Computed values

B2GP-PLYP-D3(BJ)//ωB97X-D3(BJ) run on gas-phase EI fragmentation AsFBr₂ + e⁻ → [AsBr₂]⁺ + F + 2e⁻ (remark: not checked against measurements) finished: Eth (thermochemical, 0 K) = 12.72 eV
PBE0-D3(BJ)//ωB97X-D3(BJ) run on gas-phase dissociative electron attachment e⁻ + MoCpMe(CO) → MoCp(CO) + CH3⁻ (remark: not checked against measurements; a ground state's spin is unsure) finished: Eth (thermochemical, 0 K) = 2.46 eV
r2SCAN-D4//ωB97X-D3(BJ) run on the gas-phase dissociative electron attachment e⁻ + Fe(C4H6)(CO)3 → Fe(C4H6)(CO)2⁻ + CO, ligand: butadiene (remark: not checked against measurements; the double hybrid and the other functionals disagree) finished: Eth (thermochemical, 0 K) = 0.23 eV
PBE0-D3(BJ)//ωB97X-D3(BJ) run on the gas-phase ion-pair formation e⁻ + AlH(NEtMe) → Al(NEtMe)⁺ + H⁻ + e⁻ (remark: not checked against measurements) finished: Eth (thermochemical, 0 K) = 8.81 eV
PBE0-D3(BJ)//ωB97X-D3(BJ) run on the gas-phase dissociative ionization e⁻ + AlH3(OMe2) → AlH3 + Me2O⁺ + 2 e⁻ (remark: not checked against measurements) finished: Eth (thermochemical, 0 K) = 10.53 eV
PBE0-D3(BJ)//ωB97X-D3(BJ) run on gas-phase dissociative ionization e⁻ + InH(OtBu) → InH⁺ + OtBu + 2 e⁻ (remark: not checked against measurements) finished: Eth (thermochemical, 0 K) = 9.80 eV
PBE0-D3(BJ)//ωB97X-D3(BJ) run on gas-phase dissociative electron attachment e⁻ + FeCpMe(CO) → FeMe(CO) + Cp⁻ (remark: not checked against measurements) finished: Eth (thermochemical, 0 K) = 1.11 eV
B2GP-PLYP-D3(BJ)//ωB97X-D3(BJ) run on appearance of Br⁺ from gaseous WBr₆ under electron impact (co-products: WBr₅ + 2 e⁻) (remark: not checked against measurements; includes a large, rough spin-orbit shift) finished: Eth (thermochemical, 0 K) = 13.36 eV
B2GP-PLYP-D3(BJ)//ωB97X-D3(BJ) run on the gas-phase dissociative electron attachment e⁻ + HfF(NH3) → Hf(NH3) + F⁻ (remark: not checked against measurements) finished: Eth (thermochemical, 0 K) = 3.88 eV
CCSD(T)//ωB97X-D3(BJ) run on e + ScF → Sc+ + F- + e (ion-pair production, gas phase) (remark: not checked against measurements) finished: Eth (thermochemical, 0 K) = 9.49 eV
PBE0-D3(BJ)//ωB97X-D3(BJ) run on electron-induced dipolar dissociation of gaseous WCl(NH₂) into Cl⁻ and W(NH₂)⁺ (remark: not checked against measurements; a ground state's spin is unsure) finished: Eth (thermochemical, 0 K) = 7.92 eV
PBE0-D3(BJ)//ωB97X-D3(BJ) run on gas-phase ion-pair formation e⁻ + Mo(O)Me → MoO⁺ + CH3⁻ + e⁻ (remark: not checked against measurements; a ground state's spin is unsure) finished: Eth (thermochemical, 0 K) = 10.51 eV
r2SCAN-D4//ωB97X-D3(BJ) run on the gas-phase dissociative ionization e⁻ + FeF(CO) → Fe(CO) + F⁺ + 2 e⁻ (remark: not checked against measurements; a ground state's spin is unsure) finished: Eth (thermochemical, 0 K) = 23.28 eV
ωB97M-V//ωB97X-D3(BJ) run on the gas-phase dissociative ionization e⁻ + Rh(NH2)(OAc)2 → Rh(OAc)2⁺ + NH2 + 2 e⁻ (remark: not checked against measurements; a ground state's spin is unsure) finished: Eth (thermochemical, 0 K) = 10.40 eV
r2SCAN-D4//ωB97X-D3(BJ) run on gas-phase dissociative electron attachment e⁻ + InMe(OtBu) → In(OtBu) + CH3⁻ (remark: not checked against measurements) finished: Eth (thermochemical, 0 K) = 0.79 eV
PBE0-D3(BJ)//ωB97X-D3(BJ) run on the gas-phase ion-pair formation e⁻ + GeCl2(NEtMe) → GeCl2⁻ + NEtMe⁺ (rearranged) + e⁻ (remark: not checked against measurements) finished: Eth (thermochemical, 0 K) = 5.03 eV
B2GP-PLYP-D3(BJ)//ωB97X-D3(BJ) run on gas-phase ion-pair formation e⁻ + tBuNHNH2 → (CH3)3CNNH2⁺ + H⁻ + e⁻, parent molecule: tert-butylhydrazine (remark: not checked against measurements) finished: Eth (thermochemical, 0 K) = 9.33 eV
PBE0-D3(BJ)//ωB97X-D3(BJ) run on the gas-phase dissociative electron attachment e⁻ + InH(OH)2 → InH(OH) + OH⁻ (remark: not checked against measurements) finished: Eth (thermochemical, 0 K) = 2.01 eV
B2GP-PLYP-D3(BJ)//ωB97X-D3(BJ) run on the gas-phase dissociative electron attachment e⁻ + AsOBr2 → AsBr2 + O⁻ (remark: not checked against measurements) finished: Eth (thermochemical, 0 K) = 1.85 eV
ωB97M-V//ωB97X-D3(BJ) run on polar dissociation of an isolated HfCl₂(NH₃) molecule to HfCl₂⁻ and NH₃⁺ by electron impact (remark: not checked against measurements; spin-contaminated) finished: Eth (thermochemical, 0 K) = 9.62 eV
ωB97M-V//ωB97X-D3(BJ) run on dissociative electron attachment to gas-phase LuOCl yielding LuCl⁻ + O (remark: not checked against measurements) finished: Eth (thermochemical, 0 K) = 5.23 eV
r2SCAN-D4//ωB97X-D3(BJ) run on dissociative electron attachment to gas-phase InHBr yielding InBr⁻ + H (remark: not checked against measurements) finished: Eth (thermochemical, 0 K) = 0.30 eV
r2SCAN-D4//ωB97X-D3(BJ) run on the gas-phase dissociative ionization e⁻ + NiCl2(NMe3) → NiCl(NMe3) + Cl⁺ + 2 e⁻ (remark: not checked against measurements) finished: Eth (thermochemical, 0 K) = 16.72 eV
B2GP-PLYP-D3(BJ)//ωB97X-D3(BJ) run on the gas-phase dissociative ionization e⁻ + WF5(NCO) → WF4(NCO) + F⁺ + 2 e⁻ (remark: not checked against measurements) finished: Eth (thermochemical, 0 K) = 22.25 eV
PBE0-D3(BJ)//ωB97X-D3(BJ) run on gas-phase dissociative electron attachment e⁻ + SeH(iPr) → SeH + iPr⁻ (remark: not checked against measurements) finished: Eth (thermochemical, 0 K) = 2.90 eV
B2GP-PLYP-D3(BJ)//ωB97X-D3(BJ) run on gas-phase ion-pair formation e⁻ + SnMe3(NHtBu) → SnMe2(NHtBu)⁺ + CH3⁻ + e⁻ (remark: not checked against measurements) finished: Eth (thermochemical, 0 K) = 8.72 eV
B2GP-PLYP-D3(BJ)//ωB97X-D3(BJ) run on gas-phase dissociative electron attachment e⁻ + SiMeBr3 → SiBr3⁻ + CH3 (remark: not checked against measurements) finished: Eth (thermochemical, 0 K) = 0.71 eV
r2SCAN-D4//ωB97X-D3(BJ) run on gas-phase dissociative electron attachment e⁻ + PMe2(NHMe) → PMe(NHMe)⁻ + CH3 (remark: not checked against measurements) finished: Eth (thermochemical, 0 K) = 2.37 eV
ωB97M-V//ωB97X-D3(BJ) run on ion-pair production in the gas phase (e + Ga(NH₂)₂ → Ga(NH₂)⁺ + NH₂⁻ + e) (remark: not checked against measurements) finished: Eth (thermochemical, 0 K) = 9.39 eV
B2GP-PLYP-D3(BJ)//ωB97X-D3(BJ) run on appearance of S⁺ from gaseous TeS₂ under electron impact (co-products: TeS + 2 e⁻) (remark: not checked against measurements) finished: Eth (thermochemical, 0 K) = 12.81 eV
ωB97M-V//ωB97X-D3(BJ) run on gas-phase ion-pair formation e⁻ + ZrCl2(NEt2) → ZrCl(NEt2)⁺ (rearranged) + Cl⁻ + e⁻ (remark: not checked against measurements) finished: Eth (thermochemical, 0 K) = 7.58 eV
ωB97M-V//ωB97X-D3(BJ) run on ion-pair production in the gas phase (e + BCl(OH) → BCl⁺ + OH⁻ + e) (remark: not checked against measurements) finished: Eth (thermochemical, 0 K) = 12.76 eV